Computed values

compound  space group  case  theory  remark  result  experiment
rhombohedral ZrTiV2N4  R-3m  P substituting for N (next to 3 Ti and 3 Zr), 12.5% P-doped  LDA  -  mean density of states in a window of roughly ±0.4 eV centred on EF 0.654 states/eV per atom  -
rhombohedral Mn5O8  R-3m  neutral missing Mn atom (site 1 of 3), supercell size: 26 atoms  PBEsol  -  mean density of states in a window of roughly ±0.4 eV centred on EF 0.439 states/eV per atom; spin polarization near EF -88.25 %; total spin magnetic moment of the cell 27 μ_B; maximum local spin moment 4.000 μ_B  -
La2InGe2  P4/mbm  Zr substituting for La, 6.25% Zr  r2SCAN  -  mean density of states in a window of roughly ±0.4 eV centred on EF 0.431 states/eV per atom  -
rhombohedral Mg5ZnO6  R32  In substituting for Zn, 1/4 substitution  AM05  doubtful: it includes the strain energy of another functional's geometry  ΔE_sub 1.8 eV  -
tetragonal NaLiTe(100) surface  P4/nmm  11.2 Å slab  rMS-RPBEl  doubtful: it includes the strain energy of another functional's geometry  surface energy 0.4 J m⁻²  -
A15 Ta3Sn  -  -  HSEsol  -  calculated bandgap 0.0 eV  band gap = 0 eV (A15, a metal, no gap)
Ta3B2  -  thin film exposing the (101) face, around 9 angstroms thick, outermost tantalum swapped out for vanadium  PBEsol  -  work function φ 4.1 eV  -
trigonal Sc4C2F3  P-3m1  atomically thin sheet, 1L  HSE06+D3(BJ)  -  work function φ 3.5 eV  -
CuIrS2  R-3m  (11-20) surface, 14.3 Å film  OFR2  -  IP 5.1 eV  -
rhombohedral Ga3AlP2Sb2(11-20) surface  R3m  4.1 Å slab  r2SCAN  -  conduction band minimum below the vacuum level 3.6 eV  -
ZrMoO4  I41/amd  (110) surface, 7.0 Å film  HSE06  -  average nearest-neighbor distance ⟨dNN⟩ 2.021 Å; film thickness t from the outermost nuclear positions 5.416 Å; minimum distance between any two atoms 1.983 Å  -
monoclinic Ni2PtF8(001) surface  C2/m  12.5 Å slab  r2SCAN  not the ground state  IP 7.4 eV  -
monoclinic TiSi3C4(010) surface  Cm  6.3 Å slab  HSE06  -  calculated minimum direct band gap 2.095 eV  -
RbCrSe2  R3m  (11-20) surface, 5.7 Å film  r2SCAN  doubtful: the cell's symmetry or starting geometry may have kept it from a lower structure  IP 3.4 eV  -
tetragonal Fe7Co  I4/mmm  -  PBEsol+SOC  -  net magnetic moment μ 2.3 Bohr magnetons per atom  -
gamma-InSe  -  Ir substituting for In (site 2 of 2), 1/14 substitution  r²SCAN+rVV10  -  a 4.019 Å; lattice parameter c 24.96 Å; average of the 4 shortest interatomic distances from the doping site 2.466 Å; change in average atomic volume -1.133 %  -
orthorhombic FePd5Cu6(001) surface  Immm  5.7 Å slab  PBEsol  -  net magnetic moment μ 0.3 Bohr magnetons per atom  -
Y2ScZr3N6  C2/m  -  HSE06  -  calculated bandgap 0.0 eV  -
orthorhombic Ca2SnS4  Ama2  neutral S self-interstitial, 28-atom cell, chemical potentials of the pure elements  PET-OMat-S (machine-learned potential)  -  defect formation enthalpy ΔHf 0.7 eV  -
CaPdRuGe2  I-4m2  In substituting for Pd, 1 in 5  r2SCAN  -  ΔE_sub 2.4 eV  -
tetragonal BaIn2Te4  P4/nbm  -  PBEsol  -  incompressibility 23 GPa  -
delta-AuSn  -  Pd substituting for Sn, 25% Pd-doped  WC  -  mean density of states in a window of roughly ±0.4 eV centred on EF 0.467 states/eV per atom  -
monoclinic MgAl2GeN4  Pm  As substituting for N (next to 1 Al, 1 Ge and 2 Mg), 1/16 substitution  r²SCAN+D3(BJ)-ATM  -  ΔE_sub 4.9 eV  -
Hg3Zn2Se5  Cm  Li substituting for Hg (site 2 of 3), 1 in 9  MACE-MPA-0 (machine-learned potential)  -  ΔE_sub -1.6 eV  -